Calculated properties

Formula; System; Theory; Remark; Result
Si vacancy with added 2 H near the interface of pseudomorphic Si0.75Ge0.25 on Si(001); at a depth of 3.4 Å in the Si from interface 1; HSE; "one site in one model; this method missed its lab check"; isotropic Si-29 hyperfine coupling constant of the atom with the largest spin density, charge state -1 -417.0 MHz
H interstitial close to the Si(111)/Si3N4 interface; amorphous Si3N4 layer, 0.6 Å away from interface 1, bonded to 1 nitrogen when the charge is +1 and to 1 silicon when it is -1; HSE; "one site in one model; its rebonding leaves an atom further out short of a bond; this method missed its lab check"; isotropic Si-29 hyperfine coupling constant of the atom with the largest spin density, charge state 0 -204.9 MHz